Computed values

Within r²SCAN+rVV10, an Al_Fe center in beta-FeB₄O₇ (site fraction 1/4) is found to have a net spin magnetisation per cell of 11 μ_B.
Within r2SCAN, a neutral V_I center (next to 1 Mn) in tetragonal MnCs₃I₅ (No. 140) (supercell of 36 atoms) is found to have a net spin magnetisation per cell of 19 μ_B and a largest atomic spin magnetic moment of 4.516 μ_B.
A neutral Cu interstitial in BaSe2O5 (C2/c) (32-atom cell) was studied in r²SCAN+D3(BJ), where its net spin magnetisation per cell equals 1 μ_B.
Re substituting for Si in Bi2Si3O9 (P63/m) (1 in 6) was studied in OFR2, where its net spin magnetisation per cell equals 1 μ_B and its largest atomic spin magnetic moment equals 0.779 μ_B.